DFT results

Ag1 Cu1 Ni1 Sn1 in R-3m, (10-10) facet, 3.8 Å film by LDA => density of states within about 0.2 eV of the Fermi level 0.534 states/eV per atom
Ba2 O1 in P4/nmm, (100) facet, 5.1 Å film by r²SCAN => work function 2.13 eV
Cd2 Hg3 S2 Se2 Te1 in Pm by mBEEF => computed band gap 0.00 eV
CoNiCu2 in R-3m by HSE06 (remark: doubtful: the cells may be in different spin or electronic states, so their differences needn't come from the stated change) => net moment 0.70 μB per atom
Ga3 Ta5, thin film exposing the (100) face, about 10 Å thick, with Ge for the outermost Ga by HSE06 => density of states within about 0.2 eV of the Fermi level 0.483 states/eV per atom
In11 La3 Pd1 in P4/mmm, neutral Va_La (12-fold site), 30-atom cell by r²SCAN => density of states within about 0.4 eV of the Fermi level 0.465 states/eV per atom
In5 Ta1 Ti6 in Cmmm by r²SCAN => volume 18.7 Å³ per atom
SrPtZn in P4/nmm, neutral Sr vacancy, 24-atom cell, from the pure elements by GGA-PBEsol => defect formation energy 2.85 eV
Ga4PAs2Sb in Pm, neutral Sb vacancy, 32-atom cell, from the pure elements by HSE06 (remark: doubtful: it includes the strain energy of another functional's geometry) => defect formation energy 2.58 eV
Al5 Ti4 in I4/mmm, (110) facet, 6.1 Å film by HISS (remark: doubtful: it includes the strain energy of another functional's geometry) => surface energy 2.07 J/m²
I3 Y2 in C2/m, neutral Va_I (site 3 of 3), 30-atom cell by HSE06+D3(BJ) => computed widest gap near the Fermi level 0.947 eV, computed gap between filled and empty levels 0.947 eV, net spin moment of the cell 1 μB, largest spin moment on one atom 0.155 μB
Ba2 N3 Ta1 in C2/c, (001) facet, 13.2 Å film by GGA-PBEsol => surface energy 0.71 J/m²
Mo2 S3 Se5 Ta2 in P3m1, neutral Va_Se (site 1 of 5), 48-atom cell, from the pure elements by TM (remark: doubtful: it includes the strain energy of another functional's geometry) => defect formation energy 3.38 eV
Cu1 Sn2 in Fm-3m, Ga_Sn, 1 in 16 by GGA-PBEsol (remark: doubtful) => substitution energy 0.03 eV
RbAlSbH in R3m, (11-20) surface, 13.1 Å film by r²SCAN => computed band gap 1.39 eV
Ag9 Cu3 Sn4 in Pm, neutral Va_Ag (site 2 of 9), 32-atom cell by GGA-PBEsol (remark: doubtful: the k-mesh, or the interpolation on it, may be too coarse) => density of states within about 0.4 eV of the Fermi level 0.300 states/eV per atom
Mn3 Te8 V1 in R-3m by rVV10 => elastic constant C13 20.30 GPa, elastic constant C33 45.97 GPa, elastic constant C44 6.84 GPa, largest spin moment on one atom 3.226 μB, Poisson's ratio (Hill average) 0.323
B2 CoSi, Ti_Co, 12.5% Ti by r²SCAN (remark: doubtful) => density of states within about 0.4 eV of the Fermi level 0.447 states/eV per atom, spin polarisation near the Fermi level -8.26 %, net spin moment of the cell 3.618 μB, largest spin moment on one atom 0.947 μB
BaRh2GeP, (100) film, about 8 Å thick, with Ir for the outermost Rh by GGA-PBEsol => work function 3.96 eV
Br1 I1 Li2 in Cm, (010) facet, 8.6 Å film by LDA => ionization potential 6.70 eV
S2 Te3 Y6 Zn1 in C2/m, I_Te (site 1 of 2), 1 in 9 by HSE06 => density of states within about 0.4 eV of the Fermi level 0.341 states/eV per atom
Cr1 In1 O3 in Pnma, (001) facet, 10.3 Å film by HSE06 (remark: not the ground state) => mean distance to the nearest neighbour 1.984 Å, distance between the film's outermost nuclei 9.375 Å, shortest distance between two atoms 1.874 Å
C2 S1 V4 Zn1 in P-6m2, (11-20) facet, 4.5 Å film by HSE06 => work function 4.42 eV
Mg2SbAsTe4Br2 in Cm by GGA-PBEsol => energy of formation -0.62 eV per atom
Ge2 Mo3 Si4 in I4/mmm, (101) facet, 9.6 Å film by HSE06 => work function 4.67 eV
Si1 Zr8 in I4/mmm by optB88-vdW (remark: doubtful: it includes the strain energy of another functional's geometry) => energy of formation -0.15 eV per atom
Ni2B in I4/mcm, Ta substituting for Ni, 1 in 16 by BEEF-vdW (remark: doubtful: it includes the strain energy of another functional's geometry) => substitution energy 0.10 eV
Mg4SeTe3 in Amm2 by GGA-PBEsol => energy of formation -0.90 eV per atom
Ga3 Hf3 Ta2 in P6_3/mcm, Ge_Ga, 1 in 12 by HSE06 => density of states within about 0.4 eV of the Fermi level 0.324 states/eV per atom
Tl2HgSe2 in Pbam, (010) surface, 22.8 Å film by r²SCAN => surface energy 0.25 J/m²
S4 Sn1 Te1 in Pmn2_1, isolated sheet, 1 layer by r²SCAN+D3(BJ) => hole mass (harmonic mean over directions) 0.509 m_e
Co1 Fe1 Ni1 O4 in Imma, neutral Va_O (next to 1 Co, 1 Fe and 2 Ni), 28-atom cell by GGA-PBEsol (remark: doubtful) => density of states within about 0.4 eV of the Fermi level 0.474 states/eV per atom, spin polarisation near the Fermi level -38.79 %, net spin moment of the cell 12 μB, largest spin moment on one atom 3.267 μB